Calculated properties

Calculations on PrCoSi3 (space group I4mm) with r2SCAN (remark: 4f moments left out) yield a magnetization M of 0.00 μB/atom.